Simulation summary

r2SCAN+rVV10 run on clean Si-Co-Si trilayer-terminated CoSi2(111) with adsorbed GeH4, coverage 0.91 per nm², intact (remark: at best metastable, as a reacted form is lower in r2SCAN+rVV10) finished: minimum nonbonded Ge(ads)···Co(surf) distance = 4.18 Å, largest change in d(Ge–H) from the free to the adsorbed molecule = 0.004 Å